rev-vdW-DF2 with HSE06 band edges run on luzonite Ga0.75Al0.25As, Co_Al, ordered alloy, chemical potentials referenced to the elemental phases (remark: not checked against measurements) finished: ΔHf (EF = E_VBM + Eg/2) = 1.99 eV, stable charge state q at midgap EF = -1 e
DFT (r2SCAN) run on zincblende ZnO with 4.17% Hf and 4.17% charge-compensating vacancies on the cation sublattice, 0 GPa, Zn44Hf2O48 quasirandom supercell, single configuration (remark: not checked against measurements) finished: unit-cell parameter a = 4.548 angstrom